{"formula": "CoAgGa", "sg": "P3m1", "case": "no spin", "xc": "rSCAN", "calculated energy gap [eV]": 0.00}
{"formula": "CdSbAlS4", "sg": "I-4", "case": "at 6 GPa", "xc": "DFT (PBE)", "calculated energy gap [eV]": 0.00}
{"formula": "Ge3N4", "sg": "I-43d", "case": "+0.75% biaxial strain in the (111) plane", "xc": "PBE0@PBE", "calculated energy gap [eV]": 3.87}
{"formula": "tetragonal HfSi₅N₈", "sg": "I4̄", "xc": "rev-vdW-DF2", "calculated energy gap [eV]": 3.42}
{"formula": "TiSeTe", "case": "free-standing 2D crystal, on the lattice of HfSeTe", "xc": "revPBE", "remark": "doubtful: so small a gap may close between the k-points", "calculated energy gap [eV]": 0.03}
{"formula": "pyrite-type ZnSe₂", "xc": "PBE0@PBE", "calculated energy gap [eV]": 2.30}
{"formula": "wurtzite ZnS", "sg": "P63mc", "case": "started as wurtzite", "xc": "PBE0@PBE", "calculated energy gap [eV]": 3.97, "measured": "band gap = 3.91 eV (2H, 2 K, gap at Gamma)"}
{"formula": "WSbI", "sg": "P-6m2", "case": "at 4.5 GPa", "xc": "rev-vdW-DF2", "calculated energy gap [eV]": 0.00}